Calculated properties

With r2SCAN+rVV10, we obtain for a two-dimensional structure of BiAsSe3 [R3m] (2 layers) a cleavage energy of 0.33 J m⁻².